Simulation summary

Task: estimate the r2SCAN+rVV10 result for cubic BaBi3 intermetallic [#221].
Answer: calculated Eg^SOC 0.00 eV

Task: estimate the r2SCAN+rVV10 result for triclinic SrP15 (strontium phosphide) [#2].
Answer: ΔEf -0.18 eV/atom

Task: estimate the r2SCAN meta-GGA result for Mg4PdZn3 [P4/mmm].
Answer: ε2^inter(3 eV) 6.7 and ε2^inter(5 eV) 2.0

Q: What does r2SCAN + spin-orbit coupling give for CsBaPSe4 [P21/m]?
A: The bandgap (r2SCAN, SOC included) is 1.76 eV.

Q: What does r2SCAN+rVV10 give for EuAgBi [P63/mmc]?
A: The log-log slope of magnetic moment versus volume is -0.02 and the bulk modulus under hydrostatic loading is 39.3 GPa.

Q: What does r2SCAN+rVV10 give for tetragonal Rb2TiCl5F [#107]?
A: The F 2p electron count per atom (filled states) is 5.5 and the occupied F 2p band center relative to the valence band maximum is -3.81 eV.

Task: estimate the r2SCAN+rVV10 result for monoclinic ordered CdBr0.5Cl1.5 [#6].
Answer: hole effective mass along the b axis 0.86 m_0, hole effective mass at 12° from [101] 4.1 m_0 and hole effective mass at 9° from [10−1] 13 m_0

Task: estimate the r2SCAN meta-GGA result for orthorhombic La3InO6 (lanthanum indium oxide) [#36].
Answer: C44 38.1 GPa, C55 37.1 GPa and C66 36.0 GPa

Task: estimate the r2SCAN meta-GGA result for tetragonal Sc4Ag3Al intermetallic [#123].
Answer: optical reflectivity R at 450 nm 44 %, optical reflectivity R at 550 nm 45 %, optical reflectivity R at 633 nm 52 % and optical reflectivity R at 650 nm 54 %

Task: estimate the r2SCAN meta-GGA result for Hf2AuGa3 [Cm].
Answer: ρ × λ (worst axis) 22.1 ×10⁻¹⁶ Ω m²

Task: estimate the r2SCAN+U result for monoclinic LiCaMnF6 (lithium calcium manganese fluoride) [#15].
Answer: dNN(Mn–F) 1.83 Å, dNN(Li–F) 1.95 Å and dNN(Ca–F) 2.25 Å

Q: What does r2SCAN+rVV10 give for Ca3EuBr8 [R-3m]?
A: The ab-plane effective electron mass is 0.56 m_0.